{"compound": "(110) B2 CsBr surface", "system": "15.0 Å film", "method": "LDA+SOC", "conduction band minimum below the vacuum level [eV]": 1.61}
{"compound": "(010) orthorhombic ordered Mg0.5Zn0.5O surface", "space_group": "Pmc2_1", "system": "16.8 Å film", "method": "DFT-PBEsol", "mean NN distance [Å]": 1.944, "distance between the top and bottom atomic planes of the slab [Å]": 14.95, "shortest interatomic distance [Å]": 1.888}
{"compound": "(0001) alpha-quartz SiO2 surface", "system": "10.9 Å film", "method": "PBEsol+D3", "conduction band minimum below the vacuum level [eV]": 4.59, "measured": "SiO2 (amorphous): electron affinity 0.9 eV (300 K, approximate)"}
{"compound": "Au4Al5Ga3", "space_group": "P-43m", "system": "neutral Al vacancy (site 2 of 3), 24-atom cell, from the pure elements", "method": "SevenNet-0 (machine-learned potential)", "formation energy [eV]": 0.86}
{"compound": "ordered In0.5Ga0.5Se0.5S0.5", "system": "free-standing 2D crystal", "method": "PBEsol+D3", "remark": "doubtful", "VBM depth below vacuum [eV]": 6.25}
{"compound": "trigonal ordered Ta0.5Nb0.5N", "space_group": "P321", "method": "DFT (r2SCAN)", "calculated Eg [eV]": 0.00}
{"compound": "tetragonal Zn3Ge", "space_group": "I4/mmm", "method": "DFT (r2SCAN)", "calculated Eg [eV]": 0.00}
{"compound": "TaMoSe4", "system": "free-standing 2D crystal", "method": "WC", "work function Φ [eV]": 5.60}
{"compound": "tetragonal CsKNO8I", "space_group": "I-4m2", "method": "MACE-MPA-0 (machine-learned potential)", "maximum zone-centre vibrational frequency of the computational cell [1/cm]": 806.1}
{"compound": "orthorhombic MgAlB4", "space_group": "Immm", "system": "neutral Al-site vacancy, 24-atom cell, from the pure elements", "method": "PET-OMAD-S (machine-learned potential)", "formation energy [eV]": 1.79}
{"compound": "monoclinic Mo2CoPtSi8", "space_group": "P2/m", "method": "DFT (LDA)", "mean bond length at the Mo site for 8-fold coordination [Å]": 2.553}
{"compound": "WCoB", "space_group": "Pnma", "system": "(001) surface, 6.6 Å film", "method": "SevenNet-0 (machine-learned potential)", "specific surface energy [J/m²]": 3.87}
{"compound": "Zr2CS MAX phase", "system": "C-site Si, 1 in 8", "method": "PET-OMat-S (machine-learned potential)", "substitution energy [eV]": 2.18}
{"compound": "ilmenite-type ZnSiO3", "method": "DFT-PBE", "lattice parameter along the a axis [Å]": 4.804, "lattice parameter c [Å]": 14.00, "measured": "a = 4.746, c = 13.757 Å (ilmenite)"}
{"compound": "MoP2", "space_group": "Cmc21", "system": "(100) surface, 9.4 Å film", "method": "DFT-PBE", "remark": "doubtful: it includes the strain energy of another functional's geometry", "specific surface energy [J/m²]": 2.23}
{"compound": "hexagonal SbVS4", "space_group": "P-6m2", "system": "vanadium-site Ti, 1 in 4", "method": "PBE+D3(BJ)", "lattice parameter along the a axis [Å]": 3.378, "lattice parameter c [Å]": 11.76, "mean dopant–neighbour distance over the 6 closest atoms [Å]": 2.458, "lattice volume change on a per-atom basis [%]": 0.798}
{"compound": "(110) CdGeP2 chalcopyrite surface", "system": "6.1 Å film", "method": "SevenNet-l3i5 (machine-learned potential)", "specific surface energy [J/m²]": 0.56}
{"compound": "trigonal Ga3N2P", "space_group": "P3m1", "method": "DFT (r2SCAN)", "DOS near EF (about ±0.4 eV) [states/eV per atom]": 0.042}
{"compound": "rhombohedral MgSbSe3", "space_group": "R-3", "system": "free-standing 2D crystal, 2 layers", "method": "PBE+D3(BJ)", "VBM depth below vacuum [eV]": 5.92}
{"compound": "rhombohedral GaBP2", "space_group": "R3m", "system": "neutral Ga-site vacancy, under +1% of biaxial strain in the (0001) plane ({111} on the underlying cubic axes), 28-atom cell", "method": "DFT-PBE", "calculated HOMO-LUMO energy gap ΔEHL [eV]": 0.000}
{"compound": "rhombohedral PdPtTe2", "space_group": "R3m", "system": "Te-site As (next to 3 Pt), 25% As", "method": "DFT (r2SCAN)", "DOS near EF (about ±0.4 eV) [states/eV per atom]": 0.481}
{"compound": "monoclinic HfGeSi2O8", "space_group": "P2_1", "method": "DFT (r2SCAN)", "remark": "doubtful: the cell and its end members may not have kept one structure", "ΔH_mix relative to HfSiO4 (P21) and GeSiO4 (P21) [meV/atom]": 5.868}
{"compound": "tetragonal WGeSi", "space_group": "I4mm", "method": "optB86b-vdW", "DOS near EF (about ±0.2 eV) [states/eV per atom]": 0.168, "average Fermi velocity [10⁵ m/s]": 4.789}
{"compound": "(11-20) rhombohedral ordered AlP0.2As0.6Sb0.2 surface", "space_group": "R3m", "system": "8.1 Å film", "method": "hybrid DFT (HSE06)", "calculated minimum vertical band gap [eV]": 1.942}
{"compound": "rhombohedral Fe2O3", "space_group": "R-3c", "method": "DFT (r2SCAN)", "net magnetic moment μ [μB/atom]": 1.33, "measured": "Fe2O3 (γ, Fd-3m): saturation moment per atom 0.49 μB (approximate)"}
{"compound": "monoclinic ZnV2O6", "space_group": "C2", "system": "neutral O-site vacancy (site 3 of 3), 36-atom cell, from the pure elements", "method": "DFT (r2SCAN)", "remark": "doubtful: it includes the strain energy of another functional's geometry", "formation energy [eV]": 3.77}
{"compound": "tetragonal KLaHf2O6", "space_group": "I-42m", "method": "DFT-PBEsol", "atomic volume [Å^3/atom]": 13.5}
{"compound": "zinc-blende CdTe", "space_group": "F-43m", "system": "(110) surface, 13.8 Å film", "method": "HSE06@PBE", "conduction band minimum below the vacuum level [eV]": 3.70, "measured": "CdTe (zinc blende, F-43m): electron affinity 4.28 eV (300 K)"}
{"compound": "trigonal Pd3P2S8", "space_group": "P-3m1", "system": "free-standing 2D crystal, 2 layers", "method": "DFT (LDA)", "conduction band minimum below the vacuum level [eV]": 4.54}
{"compound": "(110) cubic VNiSi surface", "space_group": "F-43m", "system": "9.6 Å film", "method": "AM05", "remark": "doubtful: it includes the strain energy of another functional's geometry", "specific surface energy [J/m²]": 2.29}
{"compound": "trigonal ordered MoSe0.5Te1.5", "space_group": "P3m1", "system": "Se-site Br, 1 in 4", "method": "PBE+D3(BJ)", "substitution energy [eV]": 0.82}
{"compound": "(110) cubic ordered Ba0.75Sr0.25 surface", "space_group": "Fm-3m", "system": "6.8 Å film", "method": "rSCAN", "remark": "doubtful: it includes the strain energy of another functional's geometry", "specific surface energy [J/m²]": 0.33}